Simulation summary

According to r²SCAN, In2ZnMgSi2N6 (P1) has an energy of mixing from ZnInSiN3 and MgInSiN3 in the Cc structure of 0.657 meV/atom.